Compound  Symmetry  System  Functional  Calculated largest eigenvalue gap in the neighborhood of the Fermi level [eV]  Calculated energy gap between occupied and unoccupied states [eV]
Ga$_2$AlSb$_3$  I-4m2, #119  $\mathrm{Zn_{Ga}}$, -1% biaxial strain in the (001) plane, 1/10 doping  GGA-PBEsol  0.474  0.000